Computed values

Ba6Rh2AsI3 (space group C2/m) was studied in r2SCAN+rVV10, where its splitting of the top two valence bands equals 0.25 eV. Within r2SCAN, Ba4RuRe2O12 (space group R-3m, no. 166) is found to have a splitting of the top two valence bands of 0.00 eV. Within r2SCAN, In2Nb3Cl9 (space group C2/m, no. 12) is found to have a splitting of the top two valence bands of 0.94 eV. Within r2SCAN, SrGaSnH (space group P3m1, no. 156) is found to have a splitting of the top two valence bands of 0.00 eV. Within r2SCAN+rVV10, CsCuThSe3 (space group Cmcm) is found to have a splitting of the top two valence bands of 0.01 eV. AgAlTeS (space group I212121, no. 24) was studied in r2SCAN+rVV10, where its splitting of the top two valence bands equals 0.71 eV. K2BaS12O12 (space group P2/c, no. 13) was studied in r2SCAN, where its splitting of the top two valence bands equals 0.00 eV. K2B10O14(OH)4·H2O (space group P-1, no. 2) was studied in r2SCAN, where its splitting of the top two valence bands equals 0.00 eV. C4H4ClN3 (space group P21/c, no. 14) was studied in r2SCAN+rVV10, where its splitting of the top two valence bands equals 0.00 eV. Within r2SCAN+rVV10, C13H19N5O3 (space group P-1) is found to have a splitting of the top two valence bands of 0.00 eV. AgPt2S4 (space group P2/m, no. 10) was studied in r2SCAN, where its splitting of the top two valence bands equals 0.54 eV. SrBr2 (space group Pnma, no. 62) was studied in r2SCAN+rVV10, where its splitting of the top two valence bands equals 0.00 eV. Within r2SCAN+rVV10, Cs2Cu2SeS (space group Amm2, no. 38) is found to have a splitting of the top two valence bands of 0.24 eV. Within r2SCAN, Li2TlAlO4 (space group I-42m, no. 121) is found to have a splitting of the top two valence bands of 0.15 eV. Within r2SCAN+rVV10, Au2Se3 (space group C2/c, no. 15) is found to have a splitting of the top two valence bands of 0.26 eV. Hg2AsCl2 (space group C2/m, no. 12) was studied in r2SCAN+rVV10, where its splitting of the top two valence bands equals 0.20 eV. K2CdCl4 (space group Pbam, no. 55) was studied in r2SCAN+rVV10, where its splitting of the top two valence bands equals 0.00 eV. Li2V2O3(PO4)2 (space group P21212, no. 18) was studied in r2SCAN, where its splitting of the top two valence bands equals 0.00 eV. AgScS2 (space group R3m) was studied in r2SCAN, where its splitting of the top two valence bands equals 0.00 eV. AcAuAsH (space group P3m1) was studied in r2SCAN, where its splitting of the top two valence bands equals 0.00 eV. Within r2SCAN+rVV10, Cs4V2Se7 (space group C2/m) is found to have a splitting of the top two valence bands of 0.28 eV. K3HSe (space group Pm-3m, no. 221) was studied in r2SCAN+rVV10, where its splitting of the top two valence bands equals 0.00 eV. Cs2KRhI6 (space group Fm-3m) was studied in r2SCAN+rVV10, where its splitting of the top two valence bands equals 0.00 eV. Within r2SCAN, La2BiO5 (space group C2, no. 5) is found to have a splitting of the top two valence bands of 0.13 eV. KNa2CuH4 (space group I-4, no. 82) was studied in r2SCAN, where its splitting of the top two valence bands equals 0.58 eV. CaMg30ZnO32 (space group P4/mmm, no. 123) was studied in r2SCAN, where its splitting of the top two valence bands equals 0.31 eV. CuIn2PSe2 (space group I-4m2, no. 119) was studied in r2SCAN+rVV10, where its splitting of the top two valence bands equals 0.00 eV. KTi2V3O12 (space group R-3c) was studied in r2SCAN, where its splitting of the top two valence bands equals 0.11 eV. C23H14N2 (space group P21) was studied in r2SCAN+rVV10, where its splitting of the top two valence bands equals 0.00 eV. Within r2SCAN, NaH5P2O6 (space group Cc) is found to have a splitting of the top two valence bands of 0.04 eV. beta-Y2NCl3 was studied in r2SCAN, where its splitting of the top two valence bands equals 0.44 eV. Within r2SCAN+rVV10, C8H6F3IO6S (space group P-1, no. 2) is found to have a splitting of the top two valence bands of 0.04 eV.